bare InP(110), C atom (bonded to 3 H and N; one of 4 alike) of intact adsorbed SiMe2(NMe2)2, coverage 0.68 per nm² by r2SCAN ΔSCF on r2SCAN+rVV10 geometries (remark: not checked against measurements) -> core-level C 1s binding-energy shift (relative to C bonded to 3 H and N in gaseous SiMe2(NMe2)2) -0.14 eV, initial-state part of the C 1s shift (relative to C bonded to 3 H and N in gaseous SiMe2(NMe2)2) 0.99 eV, final-state (screening) part of the C 1s shift (relative to C bonded to 3 H and N in gaseous SiMe2(NMe2)2) -1.13 eV
clean Ir(111) surface, C atom (in C8H20N2Si; bonded to 3 H and C; one of 6 alike) of reacted SiH2(NHtBu)2 (split into C8H20N2Si (on Ir) and 2 × H (on Ir)), surface concentration Γ = 0.63 nm⁻² by RPBE ΔSCF on r2SCAN+rVV10 geometries (remark: not checked against measurements; other products may be lower; the hole is probably overscreened in this small cell; a charge-transfer final state, so the main line may lie higher) -> core-level C 1s binding-energy shift (relative to C bonded to 3 H and C in gaseous SiH2(NHtBu)2, after adding the adsorbate-free surface's work function) 0.07 eV
gaseous hexacarbonylmolybdenum (Mo(CO)6), C atom (bonded to O and Mo; one of 6 alike), isolated molecule by all-electron r2SCAN ΔSCF on r2SCAN+rVV10 geometries (remark: its lab check passed, but lacked some of these elements) -> core-level C 1s binding-energy shift (relative to C bonded to 4 H in gaseous CH4) 2.52 eV
Al₂O₃ (amorphous, 7.2 surface OH per nm²), C atom (bonded to 3 H and N; one of 4 alike) of intact adsorbed SiMe2(NMe2)2, surface concentration Γ = 0.90 nm⁻² by r2SCAN ΔSCF on r2SCAN+rVV10 geometries (remark: not checked against measurements; one small patch, and a learned potential made the glass; the surface is metastable, as it has a lower form) -> core-level C 1s binding-energy shift (relative to C bonded to 3 H and N in gaseous SiMe2(NMe2)2) 0.19 eV
clean W(110) surface, C atom (bonded to 3 C, and to W of the surface) of intact adsorbed (2,4-dimethylpentadienyl)(ethylcyclopentadienyl)ruthenium, surface concentration Γ = 0.88 nm⁻² by RPBE ΔSCF on r2SCAN+rVV10 geometries (remark: not checked against measurements; partly dissociated, with a bond stretched by over 18%) -> core-level C 1s binding-energy shift (relative to C bonded to 3 C and Ru in gaseous Ru(EtCp)(dmpd), 1.43, 1.43, 1.51 and 2.15 Å from its heavy neighbours, after adding the adsorbate-free surface's work function) -1.28 eV
hydroxylated monoclinic ZrO2(-111), with 4.5 bridging OH per nm², C atom (bonded to 2 H, C and S) of intact adsorbed BuSH, coverage 0.75 per nm² by PBEsol ΔSCF on r2SCAN+rVV10 geometries (remark: not checked against measurements; at best metastable, as a reacted form is lower; a bond of the surface opens) -> core-level C 1s binding-energy shift (relative to C bonded to 2 H, C and S in gaseous BuSH) -1.22 eV
AlN(0001) with 0.75 F per top-layer Al atom, C atom (bonded to 3 H and C; C-C 1.47 Å) of intact adsorbed acetylacetone (enol), surface concentration Γ = 1.00 nm⁻² by r2SCAN ΔSCF on r2SCAN+rVV10 geometries (remark: not checked against measurements; the slab has an unscreened polarization field; a bond of the surface opens) -> core-level C 1s binding-energy shift (relative to C bonded to 3 H and C in gaseous Hacac, 1.50 Å from its heavy neighbour) -0.28 eV, initial-state part of the C 1s shift (relative to C bonded to 3 H and C in gaseous Hacac, 1.50 Å from its heavy neighbour) 0.74 eV, final-state (screening) part of the C 1s shift (relative to C bonded to 3 H and C in gaseous Hacac, 1.50 Å from its heavy neighbour) -1.02 eV
α-cristobalite SiO2(101) with 2.4 OSiMe3 and 2.4 OH per nm², C atom (in C10H10Ni; bonded to H and 2 C, and to C of the surface) of reacted NiCp2 (turned into C11H13Ni (with CH3 from the slab, on Si)), coverage 0.61 per nm² by PBEsol ΔSCF on r2SCAN+rVV10 geometries (remark: not checked against measurements; one of several forms of this termination; other products may be lower) -> core-level C 1s binding-energy shift (relative to C bonded to 4 H in gaseous CH4) -1.26 eV
hydroxylated anatase TiO2(001), with 4.7 terminal OH per nm², C atom (bonded to 2 H and 2 C) of intact adsorbed EtCOOH, coverage 0.78 per nm² by PBEsol ΔSCF on r2SCAN+rVV10 geometries (remark: not checked against measurements; the real surface's full reconstruction is left out) -> core-level C 1s binding-energy shift (relative to C bonded to 2 H and 2 C in gaseous EtCOOH) -0.59 eV
hydroxylated β-Ga₂O₃(010) at a terminal OH coverage of 5.8 nm⁻² and a bridging OH coverage of 5.8 nm⁻², C atom (in C2H3O2; bonded to 3 H and C) of the adsorbed product of the step OH* + AcOH → OAc* + H2O, surface concentration Γ = 0.73 nm⁻² by HSE06 ΔSCF on r2SCAN+rVV10 geometries (remark: not checked against measurements; the product may have lower forms) -> core-level C 1s binding-energy shift (relative to C bonded to 3 H and C in gaseous AcOH) -0.84 eV
bare β-Si3N4(0001), C atom (bonded to H and 2 C, and to N of the surface) of intact adsorbed Ru(EtCp)2, coverage 0.67 per nm² by r2SCAN ΔSCF on r2SCAN+rVV10 geometries (remark: not checked against measurements; the surface is metastable, as it has a lower form; partly dissociated, with a bond stretched by over 18%) -> core-level C 1s binding-energy shift (relative to C bonded to H, 2 C and Ru in gaseous Ru(EtCp)2, 1.43, 1.43 and 2.18 Å from its heavy neighbours) 1.38 eV, initial-state part of the C 1s shift (relative to C bonded to H, 2 C and Ru in gaseous Ru(EtCp)2, 1.43, 1.43 and 2.18 Å from its heavy neighbours) 2.29 eV, final-state (screening) part of the C 1s shift (relative to C bonded to H, 2 C and Ru in gaseous Ru(EtCp)2, 1.43, 1.43 and 2.18 Å from its heavy neighbours) -0.91 eV
Ta₂O₅ (amorphous, 4.7 surface OH per nm²), C atom (in C2H6AlO; bonded to 2 H, C and Al) of the adsorbed product of the step O-AlEt2* + H2O → O-AlEt(OH)* + C2H6 (earlier: AlEt3 monomer binds at O-H and loses Et as C2H6), surface concentration Γ = 0.79 nm⁻² by PBEsol ΔSCF on r2SCAN+rVV10 geometries (remark: not checked against measurements; one small patch, and a learned potential made the glass; the surface is metastable, as it has a lower form; the product may have lower forms) -> core-level C 1s binding-energy shift (relative to C bonded to 2 H, C and Al in gaseous AlEt3) -1.71 eV
Ti₃AlC–monoclinic HfO₂–Ti₃AlC junction with all three layers (001)-oriented, C atom (bonded to 5 Ti at 2.00 to 2.17 Å; 2.1 Å from the defect's centre; 2.0 Å into the electrode from the electrode's outer plane) at a Ti vacancy (4.1 Å into the electrode from the electrode's outer plane) in a stack by r2SCAN ΔSCF (remark: atoms' shifts narrowly missed their lab check; one small model of the interface; the stack's own moments are left out) -> core-level C 1s binding-energy shift (relative to the same atom without the defect) -0.40 eV
fully NH-covered TiN(111), with NH on the N sites that continue the bulk lattice, C atom (bonded to 3 H and Al; one of 3 alike) of intact adsorbed AlMe3, surface concentration Γ = 1.08 nm⁻² by PBEsol ΔSCF on r2SCAN+rVV10 geometries (remark: not checked against measurements; an idealized termination; the hole is probably overscreened in this small cell) -> core-level C 1s binding-energy shift (relative to C bonded to 3 H and Al in gaseous AlMe3, after adding the adsorbate-free surface's work function) -3.25 eV
4H-CSi (space group #186), Si_C-Sc_Si complex, 4H polytype, charge +1, on the Si site with 4 C at 1.88 to 1.89 Å and the C site with 4 Si at 1.88 to 1.90 Å, atom: C with 3 Si at 1.83 to 1.84 Å and 1 Sc at 2.14 Å, 2.1 Å from the defect by PBEsol ΔSCF on r2SCAN geometries (remark: such values missed their lab check) -> core-level C 1s binding-energy shift (relative to the same site in the perfect crystal) -0.49 eV, core-level C 1s binding-energy shift (relative to the mean over C's sites in the perfect crystal) -0.52 eV
hydroxylated wurtzite ZnO(0001), with 5.6 bridging OH per nm², C atom (in C6H15InN; bonded to 2 H, C and In) of the adsorbed product of the step O-H* + InMe2(dmp) → O-InMe(dmp)* + CH4 (dmp = 3-dimethylaminopropyl), coverage 0.92 per nm² by HSE06 ΔSCF on r2SCAN+rVV10 geometries (remark: not checked against measurements; the slab has an unscreened polarization field; the product may have lower forms) -> core-level C 1s binding-energy shift (relative to C bonded to 2 H, C and In in gaseous InMe2(dmp)) -1.58 eV